compound & symmetry & case & method & remark & Seebeck coefficient at 900 K (doping 1e+18 per cm³) [μV/K] & Seebeck coefficient at 900 K (doping 1e+19 per cm³) [μV/K] & Seebeck coefficient at 900 K (doping 1e+20 per cm³) [μV/K] & Seebeck coefficient at 900 K (doping 1e+21 per cm³) [μV/K] \\
\hline
BiCuS & P1 & p-type conduction & r2SCAN+SOC & The undoped crystal's own electrons and holes change the coefficient by 10 μV/K or more up to 10²¹ per cm³ at 300 K, up to 10²¹ at 600 K and up to 10²¹ at 900 K, and the second set's often at heavier doping and lower temperature too. Those values, of which some even have their sign reversed, hang on the overlap, and on giving electrons and holes the same relaxation time. r2SCAN can close a real gap. HSE06 gives these bands no gap & -2 & -1 & 3 & 34 \\